Computed values

compound	experiment	method	remark	result
F-43m CuBr(110) on I-4 BAsO4(100)	-	r2SCAN+rVV10	-	work of separation 0.06 J/m²; shortest interatomic distance across the interface 1.96 Å; interface dipole potential step ΔV 0.11 eV
P-421m BaS3(001) on R-3m SrZrN2(10-14)	-	r2SCAN+rVV10	-	work of separation 0.95 J/m²; shortest interatomic distance across the interface 1.76 Å; interface dipole potential step ΔV 1.79 eV
Ni(111) in contact with LiF(001)	-	r2SCAN+rVV10	this method failed a lab check: a work of adhesion's change between two substrates	work of separation 0.40 J/m²; min(W_sep, 2γ_metal) 0.40 J/m²; Young's contact angle 147 deg
Au(111) in contact with Hf-terminated SrHfO3(010)	-	r2SCAN+rVV10	this method failed a lab check: a work of adhesion's change between two substrates	work of separation 0.98 J/m²; min(W_sep, 2γ_metal) 0.98 J/m²; Young's contact angle 102 deg
R-3 NiTiO3(10-11) on I4/mmm Ba2ZrS4(001)	-	r2SCAN+rVV10	-	work of separation 1.01 J/m²; shortest interatomic distance across the interface 2.35 Å; interface dipole potential step ΔV 1.55 eV
C2/m CuAl(001) on I-42d AgGaS2(101)	-	r2SCAN+rVV10	this method failed a lab check: work of separation	work of separation 1.53 J/m²
R-3m YOF(0001) on I4/mcm RbN3(100)	-	r2SCAN+rVV10	-	work of separation 0.36 J/m²; shortest interatomic distance across the interface 2.62 Å; interface dipole potential step ΔV 0.55 eV
P63/mmc MoS2(0001) on R-3 ZnSnF6(01-12)	-	r2SCAN+rVV10	-	work of separation 0.19 J/m²; shortest interatomic distance across the interface 2.98 Å; interface dipole potential step ΔV -0.17 eV
Cmcm HfSi2(010) on Pbca HfO2(010)	-	r2SCAN+rVV10	this method failed a lab check: work of separation	work of separation 2.48 J/m²
Pnma CoB(001) on Fm-3m TiC(100)	-	r2SCAN+rVV10	-	work of separation 3.57 J/m²; shortest interatomic distance across the interface 1.77 Å; work function difference (CoB minus TiC) 0.37 eV
P-6m2 WC(10-10) on Pm-3m MgAg(100)	-	r2SCAN+rVV10	-	work of separation 2.55 J/m²; shortest interatomic distance across the interface 2.17 Å; work function difference (WC minus MgAg) 1.91 eV
Ag(111) on ZrO2(100) (polar orthorhombic hafnia structure)	Ag on ZrO2: work of adhesion = 0.43 J/m² (liquid metal)	r2SCAN+rVV10	this method failed a lab check: a work of adhesion's change between two substrates	work of separation 0.67 J/m²; min(W_sep, 2γ_metal) 0.67 J/m²; Young's contact angle 117 deg
Ia-3 Lu2O3(110) on Ia-3 Sc2O3(110)	-	r2SCAN+rVV10	-	work of separation 3.51 J/m²; shortest interatomic distance across the interface 2.11 Å; interface dipole potential step ΔV -0.69 eV
I-4 InPS4(100) on P21/c La2Si2O7(001)	-	r2SCAN+rVV10	-	work of separation 1.31 J/m²; shortest interatomic distance across the interface 2.15 Å; interface dipole potential step ΔV 1.47 eV
Pm-3m CsBr(110) on Fm-3m CaF2(110)	-	r2SCAN+rVV10	-	work of separation 0.32 J/m²; shortest interatomic distance across the interface 2.92 Å; interface dipole potential step ΔV -0.07 eV
P41212 SiO2(001) on R-3m CdCN2(01-12)	-	r2SCAN+rVV10	-	work of separation 1.66 J/m²; shortest interatomic distance across the interface 1.74 Å; interface dipole potential step ΔV 3.43 eV
P-4m2 AlGaAs2(100) [zincblende (110)] on R-3m Ba3P2O8(0001)	-	r2SCAN+rVV10	-	work of separation 0.22 J/m²; shortest interatomic distance across the interface 3.46 Å; interface dipole potential step ΔV 0.36 eV
Pa-3 CuS2(110) on F-43m CdTe(110)	-	r2SCAN+rVV10	this method failed a lab check: work of separation	work of separation 0.40 J/m²
Mg(0001) on B-ended NbB2(0001) (aluminium diboride structure)	-	r2SCAN+rVV10	-	work of separation 3.15 J/m²; min(W_sep, 2γ_metal) 1.33 J/m²; Young's contact angle 0 deg; interface distance d_int 1.73 Å
Im-3m Cr(110) on F-43m TiNiSn(110)	-	r2SCAN+rVV10	this method failed a lab check: work of separation	work of separation 4.32 J/m²
Li(110) in contact with Mo2C(111)	-	r2SCAN+rVV10	-	work of separation 2.49 J/m²; min(W_sep, 2γ_metal) 1.10 J/m²; Young's contact angle 0 deg; interface distance d_int 1.27 Å
Ru(0001) in contact with WO2(100)	-	r2SCAN+rVV10	-	work of separation 2.37 J/m²; min(W_sep, 2γ_metal) 2.37 J/m²; Young's contact angle 106 deg; interface distance d_int 1.95 Å
Ir(111) in contact with HfGeO4(112)	-	r2SCAN+rVV10	this method failed a lab check: a work of adhesion's change between two substrates	work of separation 1.74 J/m²; min(W_sep, 2γ_metal) 1.74 J/m²; Young's contact angle 114 deg
F-43m ZnS(110) on R-3m NaYS2(10-14)	-	r2SCAN+rVV10	-	work of separation 0.74 J/m²; shortest interatomic distance across the interface 2.44 Å; interface dipole potential step ΔV 1.50 eV
Pb(111) in contact with Pt2Si(101)	-	r2SCAN+rVV10	-	work of separation 1.76 J/m²; min(W_sep, 2γ_metal) 0.93 J/m²; Young's contact angle 0 deg; interface distance d_int 2.18 Å
Im-3m Cs(111) on I4/mmm Pa(110)	-	r2SCAN+rVV10	-	work of separation 0.68 J/m²; shortest interatomic distance across the interface 3.84 Å; work function difference (Cs minus Pa) -1.64 eV
Fm-3m Co2MnSi(110) on Fd-3m La2Hf2O7(110)	-	r2SCAN+rVV10	this method failed a lab check: work of separation	work of separation 1.07 J/m²
I-42m Cu2ZnGeS4(001) on Pca21 ZrO2(100)	-	r2SCAN+rVV10	-	work of separation 0.91 J/m²; shortest interatomic distance across the interface 2.00 Å; interface dipole potential step ΔV 0.18 eV
Fm-3m PtIn2(110) on Pm-3m LaAlO3(110)	-	r2SCAN+rVV10	this method failed a lab check: work of separation	work of separation 0.92 J/m²
R-3c AlF3(10-14) on I4/mmm Na4OI2(001)	-	r2SCAN+rVV10	-	work of separation 0.35 J/m²; shortest interatomic distance across the interface 2.19 Å; interface dipole potential step ΔV 1.11 eV
P-6m2 NbN(10-11) on Pm-3n Mo3Si(110)	-	r2SCAN+rVV10	-	work of separation 5.03 J/m²; shortest interatomic distance across the interface 2.06 Å; work function difference (NbN minus Mo3Si) 0.11 eV
Li(110) in contact with BaO-terminated BaZrO3(001)	-	r2SCAN+rVV10	this method failed a lab check: a work of adhesion's change between two substrates	work of separation 0.77 J/m²; min(W_sep, 2γ_metal) 0.77 J/m²; Young's contact angle 66 deg